{"compound": "interstitial H in amorphous In-Sn-Zn oxide (In:Sn:Zn = 1:1:1)", "system": "charge 0, with H bonded to Zn at 1.67 Å, Zn at 1.84 Å, and 2.38 Å from the nearest O", "method": "r2SCAN", "remark": "a learned potential made the glass", "Bader atomic charge of H [e]": -0.20}
{"compound": "CoSi", "space_group": "P213", "system": "H migration by the interstitial mechanism, at the highest saddle for diffusion in three dimensions, H next to 1 Co and 2 Si", "method": "r2SCAN", "q_Bader(H) [e]": -0.57, "V_Bader(H) [Å3]": 3.5}
{"compound": "one H atom captured in an O vacancy in a-InSiZnO_x (In:Si:Zn = 3:1:2)", "system": "charge 0, with H bonded to Zn at 1.72 Å, In at 2.22 Å, and 2.55 Å from the nearest O", "method": "r2SCAN", "remark": "a learned potential made the glass", "Bader atomic charge of H [e]": -0.44}
{"compound": "nickel disilicide", "space_group": "Fm-3m", "system": "interstitial H, another low site, H next to 1 Ni, 1.57 Å from the nearest ideal Ni site", "method": "r2SCAN", "q_Bader(H) [e]": -0.30, "V_Bader(H) [Å3]": 3.9}
{"compound": "O vacancy capturing one H in amorphous In-Zn-O (In:Zn = 5:1)", "system": "charge 0, with H bonded to In at 1.86 Å, In at 2.17 Å, In at 2.43 Å, and 2.88 Å from the nearest O", "method": "r2SCAN", "remark": "a learned potential made the glass", "Bader atomic charge of H [e]": -0.49}
{"compound": "iridium", "space_group": "Fm-3m", "system": "cleavage fracture along a (111) sheet of H_i defects, 31.27 H per nm² or 2 per primitive cell of the plane, neutral cell, cut between atomic planes 2.22 Å apart, with H in the crystal before cleaving", "method": "r2SCAN", "remark": "the guests by themselves already part the crystal", "q_Bader(H) [e]": -0.10, "d_min(H-Ir) [angstrom]": 1.881, "elongation along the sheet normal [angstrom]": 2.06}
{"compound": "an O vacancy holding one H in amorphous In-Ti oxide (In:Ti = 5:1)", "system": "charge 0, with H bonded to Ti at 1.75 Å, In at 1.99 Å, and 2.11 Å from the nearest O", "method": "r2SCAN", "remark": "a learned potential made the glass", "Bader atomic charge of H [e]": -0.49}